First-principles data

Compound & Symmetry & Theory & Result \\
\hline
PmCl₂F & R3m & r²SCAN+rVV10 & effective mass of conduction electrons within the a–b plane 0.98 m_0; electron effective mass along the c axis 2.0 m_0 \\
BaSr₂CdBr₈ & P2/m & r²SCAN+rVV10 & electron effective mass along the b axis 0.49 m_0; conduction-band effective mass at 19° from the a axis 0.55 m_0; electron effective mass in a direction tilted 19 degrees from the perpendicular to the ab plane 0.69 m_0 \\
K₂AgIrCl₆ & R3̄ & r²SCAN+rVV10 & effective mass of conduction electrons within the a–b plane 0.73 m_0; electron effective mass along the c axis 0.65 m_0 \\
Ba2LaNbO6 & R-3 & r²SCAN & effective mass of conduction electrons within the a–b plane 0.92 m_0; electron effective mass along the c axis 0.89 m_0 \\
PdZrTe₂ & P3m1 & r²SCAN+rVV10 & effective mass of conduction electrons within the a–b plane 0.74 m_0; electron effective mass along the c axis 7.1 m_0 \\
monoclinic K₃Fe(CN)₆ & P2₁/c & r²SCAN & conduction-band effective mass at 18° from the a axis 20 m_0; electron effective mass along the b axis 27 m_0; electron effective mass in a direction tilted 18 degrees from the perpendicular to the ab plane 33 m_0 \\
Bi₂O₃(SeO₄) & P1 & r²SCAN & electron effective mass in a direction tilted 9 degrees from the c axis 4.7 m_0; conduction-band effective mass at 15° from the a axis 11 m_0; electron effective mass at 12° from the normal to the ac plane 38 m_0 \\
AgZr(BO₃)₂ & C2/c & r²SCAN & electron effective mass along a direction 3° from [101] 3.1 m_0; electron effective mass along a direction 10° from [101̄] 6.4 m_0 \\